Computed values

With PBEsol, we obtain for the band of the Si-O stretch of OH bonded to Si (mixed with the motion of the slab's own bonds; the lower in wavenumber of 2 such; one mode per cell) at the reacting site before the step O-H* + (O)2Hf(C5H5)(NMe2)* → (O)3Hf(C5H5)* + HNMe2 (earlier: HfCp(NMe2)3 binds at O-H and loses NMe2 as HNMe2, then the grafted group loses NMe2 as HNMe2 to another O-H) on amorphous SiO2 with 4.1 OH/nm² (1.5 nm² cell) (remark: such values missed their lab check in r2SCAN+rVV10; one small patch, and a learned potential made the glass) a harmonic frequency of 899 cm⁻¹.